First-principles data

gaseous Ga(CH2tBu)Cl2, name: dichloro(neopentyl)gallium by r²SCAN-D4//ωB97X-D3(BJ) (remark: not checked against measurements) → adiabatic ionisation potential (AIP) 9.17 eV, adiabatic electron affinity (EA_a) 1.27 eV, anion VDE 2.37 eV
gaseous NiOCl, name: chlorooxonickel by PBE0-D3(BJ)//ωB97X-D3(BJ) (remark: not checked against measurements; lacks the spin-orbit correction) → adiabatic ionisation potential (AIP) for forming the rearranged cation 10.60 eV
gaseous GeF3(py), name: trifluoro(pyridine)germanium by ωB97M-V//ωB97X-D3(BJ) (remark: not checked against measurements) → adiabatic ionisation potential (AIP) 6.10 eV
gaseous AsHMe, name: hydrido(methyl)arsenic by ωB97M-V//ωB97X-D3(BJ) → adiabatic ionisation potential (AIP) 8.43 eV
gaseous GaH(NHMe), name: hydrido(methylamido)gallium by ωB97M-V//ωB97X-D3(BJ) (remark: not checked against measurements) → adiabatic ionisation potential (AIP) 6.63 eV
gaseous CoO(OH)2, name: dihydroxooxocobalt by r²SCAN-D4//ωB97X-D3(BJ) (remark: not checked against measurements) → adiabatic ionisation potential (AIP) for forming the rearranged cation 10.74 eV, vertical electron affinity 1.63 eV, adiabatic electron affinity (EA_a) 2.54 eV, anion VDE 3.44 eV
gaseous i-C3F7, name: heptafluoroisopropyl radical by r²SCAN-D4//ωB97X-D3(BJ) → adiabatic ionisation potential (AIP) 10.02 eV
gaseous (CH3)2NCH2CHO by ωB97M-V//ωB97X-D3(BJ) (remark: not checked against measurements) → adiabatic ionisation potential (AIP) 7.86 eV
gaseous CH3CH2CO by ωB97M-V//ωB97X-D3(BJ) (remark: not checked against measurements) → adiabatic ionisation potential (AIP) 6.72 eV
gaseous [MgBr2]2, name: magnesium dibromide dimer by ωB97M-V//ωB97X-D3(BJ) (remark: not checked against measurements) → adiabatic ionisation potential (AIP) 9.63 eV, vertical electron affinity 0.61 eV, AEA (anion rearranges) 1.73 eV, vertical detachment energy (VDE) of the structurally rearranged anion 2.62 eV
gaseous VMe2, name: dimethylvanadium by CCSD(T)//ωB97X-D3(BJ) (remark: not checked against measurements) → adiabatic ionisation potential (AIP) for forming the rearranged cation 6.64 eV, vertical electron affinity 0.48 eV, adiabatic electron affinity (EA_a) 0.63 eV, anion VDE 0.80 eV
gaseous Al(iPr)2, name: diisopropylaluminium by B2GP-PLYP-D3(BJ)//ωB97X-D3(BJ) → adiabatic ionisation potential (AIP) 5.89 eV
gaseous TiFCl2, name: dichlorofluorotitanium by r²SCAN-D4//ωB97X-D3(BJ) (remark: not checked against measurements) → adiabatic ionisation potential (AIP) 8.80 eV, vertical electron affinity 1.25 eV, adiabatic electron affinity (EA_a) 1.57 eV, anion VDE 2.02 eV
gaseous YCl2(OMe2), name: dichloro(dimethyl ether)yttrium by ωB97M-V//ωB97X-D3(BJ) (remark: not checked against measurements) → adiabatic ionisation potential (AIP) 5.37 eV
gaseous TiBr4, name: titanium tetrabromide by ωB97M-V//ωB97X-D3(BJ) (remark: not checked against measurements) → adiabatic ionisation potential (AIP) 10.32 eV
gaseous Ru(Me-amd)2, name: bis(N,N'-dimethylacetamidinato)ruthenium by r²SCAN-D4//ωB97X-D3(BJ) (remark: not checked against measurements; a ground state's spin is unsure) → adiabatic ionisation potential (AIP) 5.94 eV
gaseous Se(NH2)(OiPr), name: amido(isopropoxo)selenium by PBE0-D3(BJ)//ωB97X-D3(BJ) (remark: not checked against measurements; the ion is at best metastable) → adiabatic ionisation potential (AIP) 7.82 eV
gaseous RhOF, name: fluorooxorhodium by CCSD(T)//ωB97X-D3(BJ) (remark: not checked against measurements) → adiabatic ionisation potential (AIP) 10.12 eV, vertical electron affinity 2.58 eV, adiabatic electron affinity (EA_a) 2.73 eV, anion VDE 2.87 eV
gaseous CF2NO by ωB97M-V//ωB97X-D3(BJ) (remark: not checked against measurements; a ground state's spin is unsure; DFT may falsely share the charge between the ion's pieces) → adiabatic ionization energy (the cation is much stretched) 9.54 eV
gaseous PtBr, name: platinum monobromide by r²SCAN-D4//ωB97X-D3(BJ) (remark: not checked against measurements) → adiabatic ionisation potential (AIP) 9.11 eV
gaseous SbCl(NCO), name: chloro(isocyanato)antimony by ωB97M-V//ωB97X-D3(BJ) (remark: not checked against measurements) → adiabatic ionisation potential (AIP) 8.15 eV
gaseous CuI, name: copper monoiodide by PBE0-D3(BJ)//ωB97X-D3(BJ) (remark: not checked against measurements; includes a large, rough spin-orbit shift) → adiabatic ionisation potential (AIP) 8.80 eV
gaseous CH2C≡CH, name: propargyl radical by ωB97M-V//ωB97X-D3(BJ) → adiabatic ionisation potential (AIP) 8.61 eV, adiabatic electron affinity (EA_a) 0.92 eV
gaseous RuCl2Br, name: bromodichlororuthenium by r²SCAN-D4//ωB97X-D3(BJ) (remark: not checked against measurements; a ground state's spin is unsure) → adiabatic ionisation potential (AIP) 9.11 eV